Within PET-OMAD-S (machine-learned potential), Sn₃TiS₆Se₂ (space group #166) is found to have an elastic constant C44 of 24.84 GPa, a Poisson's ratio (Hill) of 0.236, a longitudinal sound speed in the polycrystalline material of 3.952 km s⁻¹, a polycrystalline transverse sound velocity of 2.323 km s⁻¹ and a Debye characteristic temperature from elastic data of 269.8 K.

When MnGeO3 (ilmenite structure, R-3) is measured, the longitudinal speed of sound is 6.96 km/s (polycrystal) and the transverse speed of sound is 3.61 km/s (polycrystal). When MnGeO3 (orthopyroxene (enstatite type), Pbca) is measured, the Debye temperature is 230 K (calorimetric, from heat capacity between 15.6 and 29 K). Within SevenNet-l3i5 (machine-learned potential), MnGeO₃ (space group #155) (remark: not the ground state) is found to have an elastic constant C44 of 64.13 GPa, a Poisson's ratio (Hill) of 0.345, a longitudinal sound speed in the polycrystalline material of 6.860 km s⁻¹, a polycrystalline transverse sound velocity of 3.337 km s⁻¹ and a Debye characteristic temperature from elastic data of 504.4 K.

Hf6CuTeSe (space group P-6) was studied in SevenNet-l3i5 (machine-learned potential), where its elastic constant C44 equals 54.19 GPa, its Poisson's ratio (Hill) equals 0.348, its longitudinal sound speed in the polycrystalline material equals 3.519 km s⁻¹, its polycrystalline transverse sound velocity equals 1.698 km s⁻¹ and its Debye characteristic temperature from elastic data equals 208.9 K.

Ga₂PdCaGe (space group #107) was studied in SevenNet-0 (machine-learned potential), where its elastic constant C44 equals 7.85 GPa, its Poisson's ratio (Hill) equals 0.447, its longitudinal sound speed in the polycrystalline material equals 3.488 km s⁻¹, its polycrystalline transverse sound velocity equals 1.079 km s⁻¹ and its Debye characteristic temperature from elastic data equals 135.2 K.

Within rev-vdW-DF2, Sn₃SeTe₂ (space group #164) (with the lattice vectors of Ge₃SeTe₂) (remark: doubtful: differences from other cells or methods may come from unequal k-meshes, smearings or other settings) is found to have an elastic constant C44 of 75.31 GPa.

Within MACE-MPA-0 (machine-learned potential), AlCu₂Ag (space group #123) is found to have an elastic constant C44 of 71.75 GPa, a Poisson's ratio (Hill) of 0.352, a longitudinal sound speed in the polycrystalline material of 4.729 km s⁻¹, a polycrystalline transverse sound velocity of 2.261 km s⁻¹ and a Debye characteristic temperature from elastic data of 313.7 K.

Within vdW-DF-C09, TlRhNbLi (space group #216) is found to have an elastic constant C44 of 65.11 GPa, a Poisson's ratio (Hill) of 0.337, a longitudinal sound speed in the polycrystalline material of 4.512 km s⁻¹, a polycrystalline transverse sound velocity of 2.236 km s⁻¹ and a Debye characteristic temperature from elastic data of 296.5 K.

Pt₂FeMn₃ (space group #123) was studied in MACE-MPA-0 (machine-learned potential), where its elastic constant C44 equals 122.5 GPa, its Poisson's ratio (Hill) equals 0.321, its longitudinal sound speed in the polycrystalline material equals 4.646 km s⁻¹, its polycrystalline transverse sound velocity equals 2.386 km s⁻¹ and its Debye characteristic temperature from elastic data equals 331.1 K.

W₅Ti₄Ta (space group #123) was studied in EAM (force field), where its elastic constant C44 equals 123.8 GPa, its Poisson's ratio (Hill) equals 0.310, its longitudinal sound speed in the polycrystalline material equals 5.302 km s⁻¹, its polycrystalline transverse sound velocity equals 2.782 km s⁻¹ and its Debye characteristic temperature from elastic data equals 362.9 K.

Within GGA-PBEsol, CrMn₂Si (space group #139) (remark: doubtful) is found to have an elastic constant C44 of 109.1 GPa, a Poisson's ratio (Hill) of 0.343, a longitudinal sound speed in the polycrystalline material of 6.665 km s⁻¹, a polycrystalline transverse sound velocity of 3.262 km s⁻¹ and a Debye characteristic temperature from elastic data of 490.7 K.

Within GGA-PBEsol, Sn₂Cd₂MgSe₅ (space group #166) is found to have an elastic constant C44 of 33.61 GPa, a Poisson's ratio (Hill) of 0.305, a longitudinal sound speed in the polycrystalline material of 4.025 km s⁻¹, a polycrystalline transverse sound velocity of 2.130 km s⁻¹ and a Debye characteristic temperature from elastic data of 247.3 K.

In4Al2SbAs5 (space group P3m1) was studied in PET-OMat-S+D3(BJ) (machine-learned potential), where its elastic constant C44 equals 21.54 GPa, its Poisson's ratio (Hill) equals 0.308, its Vickers hardness (empirical model) equals 3.641 GPa, its longitudinal sound speed in the polycrystalline material equals 4.140 km s⁻¹, its polycrystalline transverse sound velocity equals 2.180 km s⁻¹ and its Debye characteristic temperature from elastic data equals 240.3 K.

CoCu6 (space group R-3m) was studied in MACE-MPA-0 (machine-learned potential), where its elastic constant C44 equals 42.30 GPa, its Poisson's ratio (Hill) equals 0.333, its longitudinal sound speed in the polycrystalline material equals 4.813 km s⁻¹, its polycrystalline transverse sound velocity equals 2.408 km s⁻¹ and its Debye characteristic temperature from elastic data equals 352.7 K.

Within PET-OMat-S (machine-learned potential), BaGd2Se3 (space group P-3m1) (remark: not the ground state) is found to have an elastic constant C44 of 45.78 GPa, a Poisson's ratio (Hill) of 0.265, a longitudinal sound speed in the polycrystalline material of 3.693 km s⁻¹, a polycrystalline transverse sound velocity of 2.089 km s⁻¹ and a Debye characteristic temperature from elastic data of 226.8 K.

Within GGA-PBEsol, CaZrIrAl (space group F-43m) is found to have an elastic constant C44 of 56.34 GPa, a Poisson's ratio (Hill) of 0.320, a longitudinal sound speed in the polycrystalline material of 4.910 km s⁻¹, a polycrystalline transverse sound velocity of 2.524 km s⁻¹ and a Debye characteristic temperature from elastic data of 322.6 K.

In₃Cu₁₂Fe (space group #123) was studied in MACE-MPA-0 (machine-learned potential), where its elastic constant C44 equals 63.01 GPa, its Poisson's ratio (Hill) equals 0.342, its longitudinal sound speed in the polycrystalline material equals 4.407 km s⁻¹, its polycrystalline transverse sound velocity equals 2.160 km s⁻¹ and its Debye characteristic temperature from elastic data equals 300.8 K.

Within r²SCAN, Au₈Ge (space group #139) is found to have an elastic constant C44 of 19.58 GPa and a Poisson's ratio (Hill) of 0.468.

Sn₃CuBa (space group #107) was studied in SevenNet-l3i5 (machine-learned potential), where its elastic constant C44 equals 9.30 GPa, its Poisson's ratio (Hill) equals 0.397, its longitudinal sound speed in the polycrystalline material equals 2.874 km s⁻¹, its polycrystalline transverse sound velocity equals 1.187 km s⁻¹ and its Debye characteristic temperature from elastic data equals 132.4 K.

AgNi₂Pd₄Co (space group #99) was studied in EAM (force field), where its elastic constant C44 equals 71.81 GPa, its Poisson's ratio (Hill) equals 0.361, its longitudinal sound speed in the polycrystalline material equals 4.592 km s⁻¹, its polycrystalline transverse sound velocity equals 2.141 km s⁻¹ and its Debye characteristic temperature from elastic data equals 298.9 K.

Pb2MgSn2S5 (space group R-3m) was studied in PET-OMAD-S (machine-learned potential), where its elastic constant C44 equals 46.08 GPa, its Poisson's ratio (Hill) equals 0.295, its longitudinal sound speed in the polycrystalline material equals 4.010 km s⁻¹, its polycrystalline transverse sound velocity equals 2.160 km s⁻¹ and its Debye characteristic temperature from elastic data equals 251.7 K.

WMnCaO₆ (space group #149) was studied in GGA-PBEsol, where its elastic constant C44 equals 45.22 GPa, its largest local magnetic moment (spin contribution) equals 2.692 Bohr magnetons, its Poisson's ratio (Hill) equals 0.298, its longitudinal sound speed in the polycrystalline material equals 5.713 km s⁻¹, its polycrystalline transverse sound velocity equals 3.064 km s⁻¹ and its Debye characteristic temperature from elastic data equals 442.5 K.

Within PET-OMat-S (machine-learned potential), Ni₂TiSi₃ (space group #160) is found to have an elastic constant C44 of 61.07 GPa, a Poisson's ratio (Hill) of 0.298, a longitudinal sound speed in the polycrystalline material of 6.960 km s⁻¹, a polycrystalline transverse sound velocity of 3.735 km s⁻¹ and a Debye characteristic temperature from elastic data of 516.6 K.

Within MACE-MPA-0 (machine-learned potential), Ag₂LuNaCl₆ (space group #146) (under 6 GPa) is found to have an elastic constant C44 of 12.29 GPa, a Poisson's ratio (Hill) of 0.428, a longitudinal sound speed in the polycrystalline material of 3.824 km s⁻¹, a polycrystalline transverse sound velocity of 1.356 km s⁻¹ and a Debye characteristic temperature from elastic data of 163.3 K.

Within PET-OMat-S (machine-learned potential), TlLaSeTe (space group #160) is found to have an elastic constant C44 of 18.01 GPa, a Poisson's ratio (Hill) of 0.266, a longitudinal sound speed in the polycrystalline material of 2.785 km s⁻¹, a polycrystalline transverse sound velocity of 1.574 km s⁻¹ and a Debye characteristic temperature from elastic data of 158.4 K.

Within SevenNet-0 (machine-learned potential), W2GaC (space group P63/mmc) is found to have an elastic constant C44 of 34.61 GPa, a Poisson's ratio (Hill) of 0.382, a longitudinal sound speed in the polycrystalline material of 4.326 km s⁻¹, a polycrystalline transverse sound velocity of 1.894 km s⁻¹ and a Debye characteristic temperature from elastic data of 267.8 K.

Ni₆TiAs (space group #123) was studied in MACE-MPA-0 (machine-learned potential), where its elastic constant C44 equals 83.24 GPa, its Poisson's ratio (Hill) equals 0.313, its longitudinal sound speed in the polycrystalline material equals 5.854 km s⁻¹, its polycrystalline transverse sound velocity equals 3.053 km s⁻¹ and its Debye characteristic temperature from elastic data equals 448.2 K.

Within SevenNet-0 (machine-learned potential), RuSr₂LiO₆ (space group #87) is found to have an elastic constant C44 of 30.20 GPa, a Poisson's ratio (Hill) of 0.350, a longitudinal sound speed in the polycrystalline material of 5.193 km s⁻¹, a polycrystalline transverse sound velocity of 2.493 km s⁻¹ and a Debye characteristic temperature from elastic data of 361.9 K.

Al₂CuNi₃ (space group #156) was studied in MACE-MPA-0 (machine-learned potential), where its elastic constant C44 equals 60.38 GPa, its Poisson's ratio (Hill) equals 0.326, its longitudinal sound speed in the polycrystalline material equals 5.707 km s⁻¹, its polycrystalline transverse sound velocity equals 2.900 km s⁻¹ and its Debye characteristic temperature from elastic data equals 420.7 K.

RuLiC₂O₆ (space group #148) was studied in r²SCAN, where its elastic constant C44 equals 35.59 GPa, its largest local magnetic moment (spin contribution) equals 0.720 Bohr magnetons, its Poisson's ratio (Hill) equals 0.269, its longitudinal sound speed in the polycrystalline material equals 6.116 km s⁻¹, its polycrystalline transverse sound velocity equals 3.439 km s⁻¹ and its Debye characteristic temperature from elastic data equals 543.5 K.

Within PET-OMat-S (machine-learned potential), CuFeAg₂P₂O₈ (space group #81) (with the lattice vectors of Ag₂FeCuAs₂O₈) (remark: doubtful: it relaxed to a cell whose proportions differ from the given one's by over 8%) is found to have an elastic constant C44 of 22.19 GPa, a Poisson's ratio (Hill) of 0.285, a longitudinal sound speed in the polycrystalline material of 4.009 km s⁻¹, a polycrystalline transverse sound velocity of 2.199 km s⁻¹ and a Debye characteristic temperature from elastic data of 294.8 K.

Within SevenNet-0 (machine-learned potential), SnHgCuNaTe₄ (space group #82) is found to have an elastic constant C44 of 9.58 GPa, a Poisson's ratio (Hill) of 0.391, a longitudinal sound speed in the polycrystalline material of 2.661 km s⁻¹, a polycrystalline transverse sound velocity of 1.127 km s⁻¹ and a Debye characteristic temperature from elastic data of 115.9 K.

Ga₄MgSr (space group #187) was studied in PET-OMat-S (machine-learned potential), where its elastic constant C44 equals 23.41 GPa, its Poisson's ratio (Hill) equals 0.333, its longitudinal sound speed in the polycrystalline material equals 3.210 km s⁻¹, its polycrystalline transverse sound velocity equals 1.605 km s⁻¹ and its Debye characteristic temperature from elastic data equals 191.8 K.